DFT results

Q: What does MACE-MPA-0 (machine-learned potential) give for PtAg2Cu4 in I4/mmm?
A: The C44 is 64.83 GPa, the ν_VRH is 0.338, the polycrystalline longitudinal sound velocity is 4.062 km/s, the transverse sound velocity v_t of the polycrystalline aggregate is 2.011 km/s and the elastic-constant Debye temperature T_D is 267.9 K.

Task: estimate the PBEsol result for BaBeGeO4 in Cm.
Answer: lowest zone-center optical phonon frequency (negative if imaginary) -49.60 1/cm, direction-averaged optical dielectric constant 3.240 and polarization-averaged long-wavelength refractive index 1.800

Task: estimate the PET-OMAD-S (machine-learned potential) result for AgInSr in Imm2.
Answer: Hill shear modulus 18.00 GPa, polycrystalline Young's modulus (Hill) 47.25 GPa, ν_VRH 0.312, polycrystalline longitudinal sound velocity 3.199 km/s, transverse sound velocity v_t of the polycrystalline aggregate 1.670 km/s and elastic-constant Debye temperature T_D 186.3 K

Q: What does MACE-MPA-0 (machine-learned potential) give for Ni4Ti in I4/m?
A: The C44 is 103.7 GPa, the ν_VRH is 0.320, the polycrystalline longitudinal sound velocity is 5.718 km/s, the transverse sound velocity v_t of the polycrystalline aggregate is 2.941 km/s and the elastic-constant Debye temperature T_D is 432.2 K.